Crystal; Symmetry; System; Method; Remark; Result; experimental value
W9Ge6Si10Sb2; Cm; intermediate defect pair; rev-vdW-DF2; doubtful: it includes the strain energy of another functional's geometry; pair interaction energy (negative = attractive) -0.196 eV; -
CoNiSi4; R-3m; -; r²SCAN; -; "unit-cell parameter a 3.768 Å; lattice parameter c 18.50 Å"; -
SrAl2Si2; P-3m1; (11-20) surface, 6.3 Å film; PBE+D3; -; density of states N(E) averaged over approximately E_F ± 0.2 eV 0.251 states/eV per atom; -
Co3Ru(0001) surface; P63/mmc; film thickness 8.0 Å; GGA-PBEsol; doubtful; density of states N(E) averaged over approximately E_F ± 0.2 eV 1.700 states/eV per atom; -
CoAgSb2; P-3m1; -; DFT-LDA; -; cell volume per atom 19 Å³/atom; -
Bi3SbPO4Cl; Cm; -; MACE-MPA-0 (machine-learned potential); -; cell volume per atom 20 Å³/atom; -
Co; Fm-3m; (001) surface, 8.8 Å film; GGA-PBE; -; surface energy γ 2.5 J/m²; Co (Fm-3m): mean surface energy 2.282 J/m² (high temperature, near melting point)
CoNiGe2(010) surface; Pmc21; film thickness 11.9 Å; DFT-LDA; -; work function Φ 4.5 eV; -
B2 CoFe; Pm-3m; (110) surface, 5.9 Å film; GGA-PBEsol; -; "spin polarization around the Fermi energy -52.70 %; largest local spin magnetic moment μ_spin 2.833 μ_B"; -
MoP; P-6m2; -; DFT-LDA; -; "density of states N(E) averaged over approximately E_F ± 0.2 eV 0.402 states/eV per atom; Fermi-surface average of v_F 6.072 10⁵ m/s"; -
HfZrTi2N4; P-1; Mo_Ti defect, site fraction 1/8; r²SCAN; -; "unit-cell parameter a 3.133 Å; length of lattice vector b 5.350 Å; lattice parameter c 5.441 Å; avg. dopant–NN distance (6 neighbors) 2.239 Å; per-atom volume change ΔV/V_0 0.265 %"; -
Sn2Si3C4Ge; P3m1; -; PET-OMat-S (machine-learned potential); -; cell volume per atom 15 Å³/atom; -
HfMoCN; P3m1; -; GGA-PBEsol; -; theoretical band gap 0.0 eV; -
Sn3GeSi2N8; Pm; neutral Sn vacancy (site 2 of 3), 28-atom cell, from the pure elements; PET-OMat-S+D3(BJ) (machine-learned potential); -; defect formation enthalpy ΔH_f 8.0 eV; -
Ba2TaSnO6; Fm-3m; -; GGA-PBEsol; -; cell volume per atom 15 Å³/atom; -
rock-salt scandium nitride(001) surface; Fm-3m; film thickness 13.5 Å; GGA-PBE; -; surface energy γ 1.2 J/m²; -
ZrTi2NbN4; R3m; -; GGA-PBE; -; theoretical band gap 0.0 eV; -
disilicon dinitride oxide (Si2N2O); -; (110) surface slab, thickness ≈ 9 Å, Sb substituted for the outermost N; HSE06@PBE; -; theoretical direct gap E_g,dir 2.428 eV; -
TiPt3; Cmmm; under -0.5% of biaxial strain in the (110) plane; GGA-PBE; -; density of states N(E) averaged over approximately E_F ± 0.4 eV 0.533 states/eV per atom; -
AlGa5P3As3; Cm; -; PET-MAD-S 1.6 (machine-learned potential); -; incompressibility 72 GPa; -
PtSSe; P3m1; -; r²SCAN+rVV10; doubtful: it relaxed to a cell whose proportions differ from the given one's by over 8%; density of states N(E) averaged over approximately E_F ± 0.4 eV 0.110 states/eV per atom; -
InAlS3; Cm; -; r²SCAN+D4; -; m_h* (harmonic average over directions) 0.780 m0; -
gallium arsenide (GaAs); -; (110) slab, film thickness 10.1 Å; RPBE; -; CBM depth below vacuum 4.0 eV; electron affinity 4.07 eV (single crystal, (110) face, photoelectric threshold minus gap)
Ag2HgSiTe4; I-42m; -; PET-OMAD-S (machine-learned potential); -; "G_H 14.00 GPa; Young's modulus E in the Hill approximation 38.04 GPa; elastic constant C11 57.16 GPa; elastic constant C12 39.05 GPa; elastic constant C13 38.71 GPa; elastic constant C33 56.59 GPa"; -
Mg6SiSnGe; Imm2; -; HSE; doubtful: it includes the strain energy of another functional's geometry; E_mix (ref. Mg6SiGe2 and Mg6SiSn2, both Immm) 7.056 meV atom⁻¹; -
SrCdGeTe4; -; (100) surface slab, film thickness ~13 Å, plane indexed on the ordered lattice; r²SCAN; -; ionisation energy 5.7 eV; -
In6P3SbAs2(10-10) surface; P31m; film thickness 6.4 Å; GGA-PBEsol; -; surface energy γ 0.5 J/m²; -
Al2S3; R-3c; (0001) surface, 10.9 Å film; r²SCAN; doubtful: it includes the strain energy of another functional's geometry; surface energy γ 0.3 J/m²; -
gallium selenide (GaSe); -; two-dimensional structure; PBE0@PBE; -; theoretical band gap 3.3 eV; -
HgBa2CuO4; P4/mmm; -; r²SCAN; -; "unit-cell parameter a 3.881 Å; lattice parameter c 9.661 Å"; a = 3.885, c = 9.521 Å (Hg-1201)
zinc telluride (ZnTe); -; (110) slab, film thickness 4.4 Å; HSE; -; theoretical band gap 3.2 eV; bulk ZnTe (F-43m): band gap 2.26 eV (bulk)
CdSbSe3; C2/m; two-dimensional structure, number of layers: 1; PBE+D4; -; ionisation energy 5.7 eV; -